DFT results

According to optB86b-vdW, a bilayer of GaSe-type Ga2SSe (Se-Ga-Ga-S from the bottom) on GaSe in AbbA CbbC stacking (atomic planes listed from the bottom, A/B/C for anions, layers strained to share one in-plane unit cell) (remark: not checked against measurements; sensitive to the choice of valence shells) has a relative stacking energy (reference: AbbA BaaB) of 0.01 meV per unit cell and an interlayer spacing d (between the facing atomic planes) of 3.212 Å.